First-principles data

When the reaction HfCp(NMe2)3 → C11H22HfN3* + H* (by C-H scission; HfCp(NMe2)3 = (cyclopentadienyl)tris(dimethylamido)hafnium) at a full inhibitor layer of pyridine (bound by pyridine → C5H4N* + ½ H2; 4.7 per nm²) on bare copper(111) (1.48 nm² cell) is calculated with rev-vdW-DF2//r²SCAN+rVV10 (remark: not checked against measurements; the inhibitors move aside, over an unknown barrier), the ΔE‡ relative to the separated reactants is 2.27 eV, the Ea from the adsorbed state is 2.82 eV and the shift of the transition-state energy by the inhibitor, inhibited less uninhibited surface, each at its best site is 2.61 eV. We ran harmonic transition-state theory on rev-vdW-DF2 on cleavage of chlorine from surface-bound SiCl3N(CH3)2, with SiCl2N(CH3)2 and Cl both staying adsorbed, on CoSi2(111) terminated by silicon (remark: this method missed its lab check on barriers) and found that its log₁₀ of the forward rate constant kf (s⁻¹) at 200 °C is 2.9, its log₁₀ of the forward rate constant kf (s⁻¹) at 300 °C is 4.4, its log₁₀ of the forward rate constant kf (s⁻¹) at 400 °C is 5.5, its log10(k_rev/s⁻¹) at 300 °C, per site at unit coverages is -3.8 and its log10 of the reactive uptake coefficient per gas-surface collision at T = 300 °C is -8.1. When H loss from cyclo[CH(O)CHCH2CHCHCH]* to the surface, giving cyclo[CH(O)CHCHCHCHCH]* + H*, on Ir(111) is calculated with harmonic transition-state theory on r²SCAN+rVV10//rev-vdW-DF2 (remark: the same calculation in rev-vdW-DF2 missed its lab check on barriers), the log₁₀ of the forward rate constant kf (s⁻¹) at 200 °C is 7.8, the log₁₀ of the forward rate constant kf (s⁻¹) at 300 °C is 8.8, the log₁₀ of the forward rate constant kf (s⁻¹) at 400 °C is 9.5 and the log10(k_rev/s⁻¹) at 300 °C, per site at unit coverages is 4.3. When a free-standing (011) slab of polar orthorhombic (Pca21) ZrO2 with 8 cation layers (polar axis c, 1×2 cell, with 1 × (F⁻ added on the positive face and O replaced by F on the negative face) per 76 Å² cell) is calculated with r²SCAN+rVV10 (remark: not checked against measurements; it may have no barrier to the lower form; only metastable), the mean bond length of F bound to 1 cation (at the polarization's positive face) is 1.91 Å, the mean Bader charge of F bound to 1 cation (at the polarization's positive face) is -0.70 e, the avg. O bond length (O CN = 2, positive polar face) is 2.01 Å, the avg. Bader charge of O (CN = 2, +P surface) is -1.24 e, the avg. O bond length (O CN = 3, positive polar face) is 2.14 Å and the avg. Bader charge of O (CN = 3, +P surface) is -1.31 e. We ran PBEsol ΔSCF on r²SCAN+rVV10 geometries on a surface Rh atom (bonded to 9 Rh, and to N of the adsorbate; 0.1 Å above the adsorbate-free surface's top heavy atom; one of 3 alike) beside intact adsorbed N2O on bare Rh(111) (coverage 1.01 per nm²) (remark: at best metastable, as a reacted form is lower) and found that its Rh 3d5/2 core-level binding energy (CLBE, Fermi-level reference, aligned to one measured peak) is 307.03 eV and its Rh 3d5/2 CLS relative to the substrate component is -0.19 eV. When vacant O site near the boundary between non-crystalline HfO2 and non-crystalline InGaZn4O7 (4.0 Å into the amorphous InGaZn4O7 from interface 1, at a site bonded to 1 In + 3 Zn) is calculated with HSE06 (remark: one site in one model; a metastable level; the glass itself may hold the carrier; not converged with the cell's size; this method missed its lab check), the +1/0 trap level above the valence band edge of amorphous InGaZn4O7 is 2.05 eV, the trap depth below the conduction band of amorphous InGaZn4O7, +1/0 transition is 0.42 eV, the +1/0 trap level above the valence band edge of amorphous HfO2 is 1.75 eV and the trap depth below the conduction band of amorphous HfO2, +1/0 transition is 3.81 eV. We ran HSE06 on r²SCAN+rVV10 geometries on polar orthorhombic (Pca21) HfO2 with La on 12.5% of the cation sites and Ta on 12.5% of the cation sites (stress-free, one quasi-random Hf24La4Ta4O64 cell, uniform polarization reversal with the polar and spacer layers swapping roles) (remark: the polar phase is strongly distorted) and found that its calculated band gap (at the transition state) is 5.7 eV. When an O atom (bonded to 3 In and 1 Ga at 1.95 to 2.39 Å) in amorphous ternary oxide containing indium and gallium in a mole ratio of 2 to 1 (defect-free, quenched sample 2) is calculated with HSE06 on r²SCAN geometries (remark: such values missed their lab check; a learned potential made the glass), the C_Q(¹⁷O) is 2.71 MHz. When interstitial N in wurtzite ZnO in P63mc (in the lowest form on its migration path) is calculated with PBEsol (remark: a rival form or path lies close; not checked against measurements), the relaxation volume at charge +1, Fermi level at the top of the valence band is 14.3 Å^3 and the Ω_rel for q = +1 with EF at the conduction-band minimum is 15.9 Å^3. When the elementary step CCHCHCHC(C)CHC* → CCHC(C)CHCHCC* + H* on CN-covered Ru(0001) with 2.0 preadsorbed CN per nm² (1.02 nm² cell) is calculated with harmonic transition-state theory on RPBE//rev-vdW-DF2, the log₁₀ of the forward rate constant kf (s⁻¹) at 200 °C is -1.1, the log₁₀ of the forward rate constant kf (s⁻¹) at 300 °C is 1.5, the log₁₀ of the forward rate constant kf (s⁻¹) at 400 °C is 3.3 and the log10(k_rev/s⁻¹) at 300 °C, per site at unit coverages is 4.4. We ran r2SCAN on an O atom (bonded to 1 In, 2 Ga and 1 Zn; to 1 In and 2 Ga without the defect; 2.77 Å from the defect) at an O vacancy holding two H (charge +2; as one H on metal and a hydroxyl; the missing O was bonded to 2 In, 1 Ga and 1 Zn; nearest metals Zn at 2.0 Å, Ga at 2.1 Å, In at 2.6 Å, In at 2.7 Å and Ga at 3.3 Å) in amorphous InGaZnO4 with a low mass density of 4.75 g cm⁻³ (remark: such values missed their lab check; a learned potential made the glass) and found that its C_Q(¹⁷O) is 3.33 MHz and its EFG asymmetry parameter η is 0.48. We ran r²SCAN+rVV10 on tetragonal HfO2:Sc,W (P42/nmc, 6.25% Sc and 3.12% W relative to all cations) (stress-free, one quasi-random Hf29Sc2WO64 cell) (remark: not checked against measurements) and found that its Hill-averaged bulk modulus is 192 GPa and its arithmetic mean of the Voigt and Reuss shear moduli is 51 GPa. When Pt2Al3 in P-3m1, #164 is calculated with rev-vdW-DF2, the mean atomic volume is 16 Å^3/atom. We ran RPBE//rev-vdW-DF2 on the elementary step SiHCl* + * → SiCl* + H* on Mo(321) and found that its intrinsic activation energy of the surface step, from the adsorbed reactant is 0.01 eV. We ran r2SCAN on an O atom (bonded to 2 In and 1 Ga; 2.99 Å from the defect) at interstitial H (charge +1; as a hydroxyl; nearest metals Ga at 2.5 Å, Ga at 2.6 Å, In at 2.7 Å, In at 3.0 Å and In at 3.0 Å) in amorphous In-Ga oxide (In:Ga = 1:1) (remark: not checked against measurements; a learned potential made the glass; without the cell's charged background, about 0.2 eV higher per unit of positive charge; with the core hole its sign may differ) and found that its O 1s XPS binding energy shift (initial-state approximation) referenced to the mean of all O sites in the defect-free film is 0.00 eV and its initial-state O 1s core-level binding energy shift relative to the same atom in the defect-free structure is 0.26 eV. We ran r²SCAN ΔSCF on a N–vacancy defect pair (N_C–V_C) in 4H-carborundum (4H polytype, charge -1, on the C site with 4 Si at 1.89 Å and the C site with 4 Si at 1.88 to 1.90 Å, atom: Si with 2 C at 2.15 to 2.16 Å, 3 Si at 2.32 to 2.42 Å and 1 N at 2.67 Å, 1.1 Å from the defect) (remark: such values missed their lab check; the frozen core may make Si's shifts 10 to 20% too large) and found that its Si 2p binding energy shift with respect to the corresponding site in the pristine bulk is -1.40 eV, its Si 2p core-level shift with respect to the site-averaged pristine bulk value is -1.38 eV, its initial-state term of ΔEB(Si 2p) (defective minus perfect crystal, same site) is -0.81 eV and its final-state term of the Si 2p CLS (referenced to the equivalent site in the defect-free bulk) is -0.59 eV. When InP (F-43m) with Si on 3.7% of the In sites (7.3×10²⁰ cm⁻³) (periodic array of neutral dopants, at the undoped r2SCAN+rVV10 lattice, no spin-orbit coupling) is calculated with LAK on r²SCAN geometries (remark: not checked against measurements), the dopant-induced shift of the lowest CBM sublevel is -0.244 eV, the spectral weight carried by the lowest level arising from the conduction-band-edge splitting is 73 %, the doping-induced energy shift of the second level from the bottom of the split CB edge manifold is 0.381 eV and the spectral weight (split conduction band edge, 2nd-lowest level) is 25 %. We ran r²SCAN+rVV10 on the band of the bend of OH bonded to Si (mixed with the Si-O stretch of OH bonded to Si; the lower in wavenumber of 2 such; 2 modes per cell) at the reacting site before the step O-H* + O-HfCl3* → (O)2HfCl2* + HCl (earlier: HfCl4 binds at O-H and loses Cl as HCl) on amorphous SiO2 with 4.1 OH per nm² (1.5 nm² cell) (remark: such values missed their lab check in r2SCAN+rVV10; one small patch, and a learned potential made the glass) and found that its ω_harm (intensity-weighted mean) is 872 cm^-1. We ran RPBE//rev-vdW-DF2 on atomic B adsorbed on Al-terminated θ-CuAl2(001) (remark: the same calculation in rev-vdW-DF2 missed its lab check) and found that its formation energy w.r.t. BH3(g) + H2(g) is -0.33 eV. When gaseous AgCl(C2Me2) (C2Me2: 2-butyne) is calculated with PBE0-D3(BJ), the magnitude of the dipole moment is 8.20 D, the HOMO eigenvalue is -6.92 eV, the calculated HOMO/LUMO gap, ΔEH-L is 6.09 eV, the zero-point correction is 227.5 kJ mol⁻¹, the S°_298 is 397 J/(mol K) and the calculated harmonic wavenumber of the strongest IR absorption band is 1467 cm^-1. We ran HSE06-D3(BJ)//r²SCAN+rVV10 on the reaction Hf* + 4 F* + 3 SiH4(g) → Hf vacancy + HfH3F(g) + 3 SiH3F(g) at a top Hf atom (originally bonded to 6 F) on amorphous form of HfF4 (1.39 nm² cell) (remark: r2SCAN+rVV10 missed its lab check on which materials etch; one site of one small amorphous model) and found that its overall reaction energy, normalized per atom removed is 6.12 eV. We ran r2SCAN on an O atom (bonded to 2 In and 1 Zn; 3.31 Å from the defect) at an O vacancy holding one H (charge +1; as H on metal; the missing O was bonded to 3 In; nearest metals In at 2.1 Å, In at 2.2 Å, In at 2.9 Å, In at 3.5 Å and Zn at 3.6 Å) in amorphous In-Zn oxide (In:Zn = 1:5) (remark: such values missed their lab check; a learned potential made the glass) and found that its C_Q(¹⁷O) is 5.23 MHz and its EFG asymmetry parameter η is 0.29. When [Co(C4H4O6)(H2O)3] dissolved in water (octahedral, quartet, ligand bound by 1 alcohol OH and 2 carboxyl O, protonated at alcohol O and coordinated alcohol O; ligand, in any protonation state: L-tartrate) is calculated with B3LYP-D4/C-PCM with no outer waters, the distance from the most positive H to its bonded O atom is 0.971 Å, the zero-point vibrational energy (ZPVE) is 434.8 kJ mol⁻¹ and the ligancy of Co is 6. When Mo(cyclo[CCHCHCHCH]) adsorbed on Si-terminated tetragonal MoSi2(112) is calculated with rev-vdW-DF2 (remark: this method missed its lab check), the reaction energy of formation from solid molybdenum, gaseous CH4 and gaseous H2 is 4.01 eV. We ran r²SCAN+rVV10 on Al(111) slab, initially bare, with Cl surface coverage of 14.5 atoms per square nanometre (0.83 nm² cell) (remark: a rebuilt layer, which a real surface needn't reach; from a provisional projection) and found that its Cl-Al ICOHP (avg.), added Cl attached to 1 Al is -7.30 eV and its ⟨ICOBI⟩(Cl–Al), added Cl, CN_Al = 1 is 0.92. We ran r²SCAN+rVV10 on P42/nmc HfO2 with 25 cation% Zr layered plane by plane into adjacent cation planes normal to the polar phase's c-axis (stress-free, Hf24Zr8O64 cell) (remark: this method missed its lab check) and found that its total energy difference with respect to the polar Pca2_1 polymorph is 67.8 meV per formula unit. We ran r2SCAN on NiSb2 in Pnnm (r2SCAN structure, axes c < a < b) and found that its a-axis ρ₀λ figure of merit in the constant-mean-free-path approximation is 14.7 ×10⁻¹⁶ Ω m², its ρ₀λ product along b (constant mean free path approximation) is 17.0 ×10⁻¹⁶ Ω m², its ρ₀λ product along c (constant mean free path approximation) is 13.2 ×10⁻¹⁶ Ω m² and its resistivity-mean free path product ρλ in the constant-λ approximation (from the orientationally averaged conductivity) is 14.8 ×10⁻¹⁶ Ω m². When an In atom (neighbours O at 2.14, 2.14, 2.18, 2.23, 2.34 and 2.35 Å; nearest metal In at 3.13 Å; 4.42 Å from the defect) at an O vacancy (charge +1; the missing O was bonded to 3 In; nearest metals In at 2.0 Å, In at 2.0 Å, In at 2.2 Å, Ga at 3.5 Å and Zn at 3.7 Å) in amorphous indium gallium zinc oxide with an atomic ratio of In:Ga:Zn = 3:1:2 is calculated with r2SCAN (remark: not checked against measurements; a learned potential made the glass; this method's Ga and In couplings were 30 to 70% too small in two measured radicals; the isotropic part lacks core polarization; this form is never the stable one in HSE06), the A_iso(¹¹⁵In) is 132 MHz, the smallest-magnitude principal value of the ¹¹⁵In hyperfine tensor is 129 MHz, the principal ¹¹⁵In hyperfine coupling constant of intermediate magnitude is 129 MHz and the A_max(¹¹⁵In) (hyperfine principal value of largest magnitude) is 138 MHz. We ran RPBE//r²SCAN+rVV10 on the reaction PH2* → PH* + H* (decomposition of an adsorbed fragment; the group's H moves to a surface Si atom that is two bonds from its site, and its P atom bonds to a surface Si atom that is two bonds from its site) at the two atoms of one dimer (Si-PH2 and Si-H) on otherwise bare Si(001)-(2×1) (2.36 nm² cell) (remark: r2SCAN+rVV10 missed its lab check on barriers; a bare dimer is flat rather than buckled in some state; a spin crossing wasn't calculated; its electronic state is in doubt) and found that its energy barrier of the reverse step is 1.32 eV. We ran ωB97M-V//ωB97X-D3(BJ) on the gas-phase dissociative ionization e⁻ + RhCl(CO) → Rh(CO)⁺ + Cl + 2 e⁻ (remark: not checked against measurements; a ground state's spin is unsure) and found that its thermochemical threshold at 0 K is 10.97 eV. When a Zn atom (bonded to 4 O at 1.91 to 2.05 Å) in amorphous indium gallium zinc oxide with an atomic ratio of In:Ga:Zn = 2:1:1 (defect-free, quenched sample 4) is calculated with r²SCAN with semicore states (remark: such values missed their lab check; a learned potential made the glass), the ⁶⁷Zn quadrupole coupling constant (C_Q) is 32.4 MHz. We ran r²SCAN+rVV10 on the short-circuited RhAl(001)/wz-Al0.67Sc0.33N(0001)/RhAl(001) heterostructure with each electrode terminated by its Al plane (8 cation planes thick, ordered alloy with zigzag chains of the rarer cation, CsCl-type RhAl strained to fit the film, abrupt single-domain model, at the interface that the polarization points away from) (remark: not checked against measurements; the electrode is strained by up to 5.3%) and found that its N(film)–Al(electrode) contacts per unit interface area is 10.9 per nm², its minimum N(film)–Al(electrode) interatomic distance d_min is 1.88 Å, its average N(film)–Al(electrode) contact distance is 1.95 Å, its Sc(film)–Al(electrode) contacts per unit interface area is 9.6 per nm², its minimum Sc(film)–Al(electrode) interatomic distance d_min is 2.82 Å and its average Sc(film)–Al(electrode) contact distance is 3.05 Å.